DFT results

1. abstraction reaction Ga(CH3)3 + O → Ga(CH2)(CH3)2 + OH in the gas phase: transition-state theory with Eckart tunneling on ωB97M-V//ωB97X-D3(BJ) (remark: in ωB97M-V at 300 °C it's limited by collisions, so only an upper bound; overstated, as the saddle lies below the reactants; the pair may be trapped as a complex) log10 per-collision reaction probability (HPL, 100 °C) 0.0, log10 per-collision reaction probability (HPL, 200 °C) 0.0, log10 per-collision reaction probability (HPL, 300 °C) 0.0, log10 per-collision reaction probability (HPL, 400 °C) 0.0
2. reaction HfCp2(NH)Cl* → Hf(HCl)Cp2N* on Hf/N-terminated HfN(100): rev-vdW-DF2 (remark: this method missed its lab check; the barrier may be far too high, as the path may not begin at the reactant's lowest pose; the path's real top is probably higher; probably too high; only an estimate, as no saddle converged; a reactant or product has no intact minimum) activation energy from the adsorbed reactant 3.74 eV
3. amorphous 2:1:2 indium-gallium-zinc oxide, metal atom (of those within 4 Å) whose 1s level changes most at interstitial H (charge +1): LAK ΔSCF on r²SCAN geometries (remark: not checked against measurements; a learned potential made the glass; without the cell's charged background, about 0.2 eV higher per unit of positive charge; some sites aren't minima in HSE06; some sites include a lasting rearrangement of the glass) Zn 2p BE shift vs. the defect-free film's Zn mean (average of 14 Zn sites) 0.04 eV, lower end of the range of Zn 2p binding-energy shifts ΔE_b at 14 Zn sites (zero at the Zn mean of the film without defects) -0.74 eV, Zn 2p core-level shift (CLS) from the mean Zn 2p BE of the defect-free film, maximum across the 14 sites that are Zn 0.66 eV
4. beta-trisilicon tetranitride, Hf substituting for Si (Hf_Si), q = -2: r²SCAN off-centre shift of hafnium relative to the lattice site 0.33 Å
5. first intermediate in the aqueous oxidation of the Si-Si bond of SiH2(OH)-SiH3 (a cluster model of silicon) by H2O2 with F⁻, 3 further explicit waters, etchant at 1 mol/L, its parts already together, multistep oxidation; at this point: adduct: ωB97M-V/SMD//B3LYP-D4 Wiberg bond index (WBI) for the Si-Si bond to the departing group 0.92, charge of the central Si in Knizia's intrinsic atomic orbital scheme 0.86 e, IAO charge on the leaving Si 0.29 e
6. rhombohedral dibismuth triselenide [R-3m, no. 166], C at an interstitial site (C_i): DD-RSH-CAM (remark: a lower state may be missing; spin-orbit coupling matters here, and is left out; this method missed its lab check) (+4/+3) transition level above the valence band 0.45 eV, (+4/+3) transition level below the conduction band 0.30 eV, (+3/0) transition level above the valence band 0.54 eV, (+3/0) transition level below the conduction band 0.21 eV
7. clean RuO2(110), ordered monolayer of C6H6O (R-OH → RO* + H*, R = phenyl, H* on a surface anion), molecular coverage 3.4 nm⁻², 2 per periodic cell: rev-vdW-DF2 (remark: this kind of calculation missed its lab check; r2SCAN+rVV10's magnetism here may be an artefact; such changes were mostly too negative; without spin, though the layer may be magnetic) coating-induced work function change -0.85 eV
8. Hf at the coincidence-site interface joining Mo(110) to TiN(001), A = 0.84 nm² per solute, coincidence lattice of 12:10 surface meshes, azimuthal rotation 26.2°, TiN strained by -1.9% and -4.1%: r²SCAN (remark: not checked against measurements; an idealized interface, with no sites tried inside the TiN; the fracture surfaces are metastable) surface segregation energy E_seg^surf relative to substitution in bulk Mo, solute on the Mo fracture surface (negative if bound) -0.91 eV
9. tetragonal niobium trialuminide (NbAl3) [I4/mmm, no. 139], vacancy-mediated Sn diffusion, substituting for Al, as a complex with a vacant Al site: r²SCAN Bader charge on Sn at the saddle point -1.05 e, magnetic moment of Sn at the transition state 0 Bohr magnetons, relaxation volume at the saddle point 4.8 Å³, closest Sn-Al contact in the saddle-point configuration 2.77 Å, closest Sn-Nb contact in the saddle-point configuration 2.86 Å
10. amorphous In-Ga oxide (In:Ga = 1:2), Ga atom (bonded to 4 O at 1.79 to 1.89 Å), defect-free, quenched sample 7: r²SCAN (remark: such values missed their lab check; a learned potential made the glass) ⁷¹Ga quadrupole coupling constant (C_Q) -15.1 MHz, electric field gradient asymmetry parameter 0.87
11. near-interface Si dangling bond with three N back-bonds at Si3N4 on both polar faces of Al0.25Ga0.75N, 5.1 Å into the amorphous Si3N4 from interface 2, the N face, (000-1), of Al0.25Ga0.75N against Si3N4, total charge 0, reaction: among the atoms of Si-H + NH3, a step that breaks Si-H, Si-H and N-H and forms Si-H, Si-H and H-N: HISS (remark: one path at one site in one model; a more direct path may be much lower; not checked against measurements) E(TS) w.r.t. isolated passivated site (q = 0) + gas-phase NH3 2.51 eV
12. transition state for diffusion of H into the stepped Rh(211) surface, 15.5 hydrogen adatoms per square nanometer (11 per cell), all left on the surface but the most weakly bound, which is between its best surface site and its best buried site no deeper than 2.15 Å: rev-vdW-DF2 wavenumber ν̃ of the lower of two localised H modes across the path in a static lattice 1534 cm-1, larger of the two hydrogen normal-mode frequencies transverse to the reaction path with the host immobilized 1629 cm-1
13. theta-aluminum(III) oxide [C2/m, no. 12], vacancy–N complex (V_O–N_O), charge 0, spin 1/2, on the O site with 3 Al at a mean 1.83 Å and the O site with 4 Al at a mean 1.93 Å, about Cs symmetry, nucleus: O with 3 Al at 1.75 to 1.87 Å, 3.41 Å from the atom with the most spin, mean of 2 alike: HSE (remark: this charge is never the stable one) p-orbital spin population in the atom's PAW sphere 0.008 electrons
14. AlH3(N(CH3)3) adsorbed on Al/Sc-terminated Al3Sc(111) precovered with 7.7 Br per nm², surface cell area 1.16 nm²: r²SCAN+rVV10//rev-vdW-DF2 (remark: a rough estimate, and no saddle; the path's top lies elsewhere) barrier to passage of the molecule through the surface layer, measured from the gas phase 0.22 eV
15. (Si, C)-codoped zb-Al0.67Sc0.33N (Si on 4.17% of cation sites, C on 4.17% of anion sites), stress-free, Al30Sc16Si2C2N46 SQS supercell, one configuration: r²SCAN+rVV10 (remark: not checked against measurements) unit-cell parameter a 4.530 Å
16. a bilayer of SnSSe (Se-Sn-S from the bottom) on PtSe2 with its upper layer shifted 1/6 of the cell's long diagonal from AbC CbA stacking, sites lettered from the bottom, anions in capitals, strained to a common lattice, AbC AcB is at 1/3: r²SCAN+rVV10 (remark: not checked against measurements) ΔE vs. AbC AcB stacking 44.56 meV per unit cell, interlayer spacing d (between the facing atomic planes) 3.522 Å, electrostatic potential offset between vacuum plateaus (top minus bottom) -216.9 mV
17. rutile GeO2:Sb (P42/mnm) with Sb_Ge on 6.25% of Ge sites, 2.2×10²¹ cm⁻³, without spin-orbit coupling, periodic arrangement of neutral dopant atoms, undoped bulk r2SCAN cell dimensions: LAK on r²SCAN geometries (remark: not checked against measurements) rigid-band Fermi level above the CBM of the pristine host at the same electron density 1.546 eV, g(E_F) of the undoped host in the rigid-band model at equal electron concentration 3e+21 per eV per cm³
18. reaction Ru(PhEt)(chd)* → Ru(chd)* + PhEt* on Ru(10-15) precovered with 5.9 NH per nm², 1.69 nm² cell, PhEt: ethylbenzene, chd: 1,3-cyclohexadiene: optB88-vdW//rev-vdW-DF2 (remark: the same calculation in rev-vdW-DF2 missed its lab check on clean surfaces' barriers; a bond is so stretched that an adsorbate may be little more than its pieces; the layer rearranges into a higher form than its reference, and a lower one may exist; an adsorbate's ring lies on the surface, and has nearly left its metal; it may split as it lands; the search may have missed a lower arrangement of the layer) activation energy from the adsorbed reactant 0.37 eV
19. fluorinated monoclinic HfO2(001) surface with 7.6 bridging F atoms per nm², surface Hf atom (bonded to 4 O and 2 F, and to F of the adsorbate; 1.1 Å below the adsorbate-free surface's top heavy atom; one of 2 alike) beside reacted hexafluorobutadiene (split into C4F5 (on Hf and O) and F (on Hf)), coverage 0.95 × 10¹⁴ cm⁻²: PBEsol ΔSCF on r²SCAN+rVV10 geometries (remark: its lab check passed, but had no case like this; one of several forms of this termination; the surface is metastable, as it has a lower form; its calibration, in a metal, may not carry over; other products may be lower; less sure for a transition metal in a compound) Hf 4f7/2 BE (vs. E_vac of the adsorbate-free surface, one-point calibration to experiment) 22.30 eV
20. diamond cubic Si [Fd-3m], In on Si's site next to Se on Si's site, net spin 0 μB at charge +1 and 1 μB at charge 0: HSE (remark: such energies were too low in their lab check) vertical emission energy for radiative capture of an electron by the defect in charge state +1 0.15 eV, vertical photoionization energy for electron emission from charge state 0 0.24 eV, vertical PL energy, valence band hole captured by the defect at q = 0 0.89 eV, E_abs for hole photoemission to the valence band from q = +1 (vertical) 0.99 eV
21. α-quartz SiO2(0001) slab with a geminal hydroxyl coverage of 9.7 OH/nm², ordered monolayer of the aminosilane C11H19NSi (O-H* + R-SiMe2(NMe2) → O-SiMe2R* + HNMe2, R = benzyl): r²SCAN+rVV10 on rev-vdW-DF2 geometries (remark: this kind of calculation missed its lab check) most favourable monolayer density in terms of energy per molecule (of 1.95, 2.44 and 3.25) 2.44 molecules/nm²
22. amorphous Ta2O5 with 4.7 OH per nm², surface O atom (bonded to 2 Ta, and to Al of the adsorbate; 2.5 Å below the adsorbate-free surface's top heavy atom) beside the adsorbed product of the step O-H* + O-AlMe2* → (O)2AlMe* + CH4 (earlier: AlMe3 monomer binds at O-H and loses Me as CH4), coverage 0.79 per nm²: PBEsol ΔSCF on r²SCAN+rVV10 geometries (remark: its lab check passed, but had no case like this; one small patch, and a learned potential made the glass; the surface is metastable, as it has a lower form; the product may have lower forms) O 1s BE (vs. E_vac of the adsorbate-free surface, one-point calibration to experiment) 536.05 eV, O 1s relative binding energy (substrate line set to zero) 0.71 eV
23. ferromagnetic Ni(111) with one Ni atom at a depth of 4.0 Å replaced by Sc: BEEF-vdW on rescaled rev-vdW-DF2 geometries (remark: the same calculation in rev-vdW-DF2 missed its lab check on pure metals) substitution energy ΔE_sub (Sc source: solid Sc, Ni sink: bulk ferromagnetic Ni) -1.02 eV
24. amorphous 2:1:1 indium-gallium-zinc oxide, O atom (bonded to 1 In, 1 Ga and 1 Zn; 3.36 Å from the defect) at interstitial H (charge -1; as H on metal; nearest metals In at 1.8 Å, In at 1.9 Å, Zn at 2.7 Å, Zn at 3.0 Å and In at 3.2 Å): r²SCAN (remark: not checked against measurements; a learned potential made the glass; usually not the lowest form at this charge; without the cell's charged background, about 0.2 eV higher per unit of positive charge; with the core hole its sign may differ) initial-state chemical shift of the O 1s binding energy from its mean in the defect-free film -0.39 eV, O 1s binding energy shift without final-state effects, relative to the same atom in the absence of the defect -0.32 eV